Computed values

We ran rev-vdW-DF2 on a (110) film of MgYPt2 (about 7 Å thick, with Cd for the outermost Mg) and found that its work function φ is 4.22 eV. When F on the O site in monoclinic MgOSc₂Zr (P2/m) (site fraction 1/6) is calculated with r²SCAN, the unit-cell edge length a is 4.441 Å, the lattice parameter b is 4.435 Å, the unit-cell edge length c is 4.603 Å, the mean distance between the dopant and its 6 nearest neighbours is 2.315 Å and the per-atom volume change ΔV/V0 is 1.024 %. When neutral antisite Rh on the Pd sublattice in tetragonal Cu₅Pd₂Rh (I4/mmm) (32-atom supercell, referenced to the pure elements) is calculated with r²SCAN+SOC (remark: doubtful: it includes the strain energy of another functional's geometry), the defect formation energy is 0.59 eV. When rhombohedral AgAlCu₅Pt(11-20) (R3m) (6.2 Å slab) is calculated with PET-OMat-S (machine-learned potential), the surface energy σ is 1.28 J/m2. We ran r²SCAN+rVV10 on tetragonal Hf₅Te₄ (I4/m) and found that its computed electronic band gap is 0.00 eV. We ran HSE06 on tetragonal Fr₂I₄Sn(100) (I4/mmm) (9.2 Å slab) and found that its average nearest-neighbor distance is 3.343 Å, its film thickness (nucleus to nucleus) is 6.389 Å and its separation of the closest pair of atoms is 3.008 Å. When CsSrBr3 (R3c) is calculated with HSEsol, the computed smallest valence-to-conduction band gap at the same k-point is 5.610 eV. We ran HSE06 on neutral antisite Mg on the Hg sublattice (site 2 of 2) in tetragonal CdHgMgTe₃ (P-4m2) (24-atom supercell, referenced to the pure elements) (remark: doubtful: it includes the strain energy of another functional's geometry) and found that its defect formation energy is -1.50 eV. We ran GGA-PBEsol on tetragonal Ge₂Nb₃(100) (P4/mbm) (6.8 Å slab) and found that its density of states within about 0.2 eV of the Fermi energy is 1.023 states/eV per atom. We ran HSE06 on tetragonal FeMn₄Ta₅ (P4/mmm) (remark: doubtful: it includes the strain energy of another functional's geometry) and found that its E_form is 0.32 eV/atom. When a neutral Ni-site vacancy in orthorhombic NbNiTi (Ima2) (24-atom host supercell) is calculated with r²SCAN, the average outward breathing displacement of the defect's nearest neighbours is -0.017 Å and the displacement d_max of the most displaced host atom is 0.069 Å. We ran r²SCAN on Zn substituting for Pd in SrRhPdP2 (I-4m2) (1 in 5) and found that its energy of substitution is 0.76 eV. We ran LDA on Ge substituting for Sn in HgSnAs2 (I-42d) (1 in 8) (remark: doubtful: it includes the strain energy of another functional's geometry) and found that its energy of substitution is 0.17 eV. We ran HSE06 on tetragonal AgAuScY(110) (P4mm) (9.7 Å slab) and found that its computed electronic band gap is 0.00 eV. We ran HSE03 on monoclinic CoNi₂Sn₄(110) (C2/m) (3.8 Å slab) and found that its work function φ is 4.50 eV. When Ta on the Nb site in hexagonal AlCNbZr (P6₃mc) (site fraction 1/8) is calculated with r²SCAN+SOC (remark: doubtful: it includes the strain energy of another functional's geometry), the energy of substitution is -0.02 eV. We ran optB88-vdW on Sb on the Si site (site 1 of 2) in tetragonal Hf₅Si₄ (P4₁2₁2) (site fraction 1/16) (remark: doubtful: it includes the strain energy of another functional's geometry) and found that its energy of substitution is 1.43 eV. We ran r²SCAN on trigonal CuInPd₂(11-20) (P3m1) (5.8 Å slab) and found that its work function φ is 4.41 eV. When an ultrathin sheet of monoclinic I₆LuSb (C2) (1L) is calculated with r²SCAN+D3(BJ), the E_form is -1.17 eV/atom. When a neutral Al vacancy (next to 6 Al, 6 Rh and 2 Ru) in RuRh3Al4 (Pmmm) (32-atom cell, from the pure elements) is calculated with MACE-MPA-0 (machine-learned potential), the defect formation energy is 3.45 eV. When a neutral Au-site vacancy (next to 8 Au, 4 Hf and 2 Zr) in tetragonal Au₂HfZr (P4mm) (32-atom host supercell) is calculated with r²SCAN, the density of states within about 0.4 eV of the Fermi energy is 0.511 states/eV per atom. We ran GGA-PBEsol on a neutral N vacancy (next to 3 Ca and 3 Ta) in CaMgTaN3 (P21/m) (24-atom cell, from the pure elements) and found that its defect formation energy is 3.60 eV. When Y substituting for Sn in Cu3Sn (P63/mmc) (1 in 6) is calculated with HSE12s, the density of states within about 0.4 eV of the Fermi energy is 0.237 states/eV per atom. When orthorhombic AgAu₅Sc₆(010) (Cmmm) (21.5 Å slab) is calculated with GGA-PBEsol, the work function φ is 3.70 eV. We ran GGA-PBEsol on orthorhombic Ag₃Au₂(010) (Fdd2) (10.5 Å slab) (remark: doubtful: the cells may differ in a second way, such as a distortion that only some of them made, so their differences needn't come from the stated change) and found that its surface energy σ is 1.03 J/m2. We ran r²SCAN on Sb substituting for Ni (site 1 of 2) in CsNiF3 (R3m) (1 in 6) and found that its unit-cell edge length a is 6.178 Å, its unit-cell edge length c is 24.11 Å, its mean distance between the dopant and its 6 nearest neighbours is 2.207 Å and its per-atom volume change ΔV/V0 is 9.581 %. We ran rVV10 on Sb on the Se site (site 2 of 3) in monoclinic Mo₃S₅Se₃Ti (Cm) (site fraction 1/6) and found that its density of states within about 0.4 eV of the Fermi energy is 0.547 states/eV per atom. When monoclinic As₂CsInMg (C2/m) is calculated with r²SCAN, the unit-cell edge length a is 14.16 Å, the lattice parameter b is 4.440 Å, the unit-cell edge length c is 10.48 Å, the density is 4.297 g/cc, the average nearest-neighbor distance is 2.865 Å and the angle between the a and c axes of the conventional cell is 98.29 degrees. When Pd3V2S8 (P-3m1) is calculated with mBEEF (remark: doubtful: it includes the strain energy of another functional's geometry), the E_form is -0.65 eV/atom. We ran GGA-PBEsol on Nb on the Cr site in cubic CrFe₂V (F-43m) (site fraction 1/8) and found that its density of states within about 0.4 eV of the Fermi energy is 1.049 states/eV per atom, its spin polarization near the Fermi level is 21.74 %, its total spin magnetic moment of the cell is 23.61 Bohr magnetons and its largest on-site spin moment is 1.827 Bohr magnetons. When a neutral vanadium-site vacancy in rhombohedral Mo₇V (R-3m) (32-atom host supercell) is calculated with HSE06, the density of states within about 0.4 eV of the Fermi energy is 0.467 states/eV per atom. When the (10-10) surface of In2AlPAs2 (P-3m1) (10.0 Å film) is calculated with mTASK, the density of states within about 0.2 eV of the Fermi energy is 0.198 states/eV per atom.